DFT results

- SnSi2 (#191): DFT-LDA (remark: doubtful: it relaxed to a cell whose proportions differ from the given one's by over 8%) formation energy 0.38 eV per atom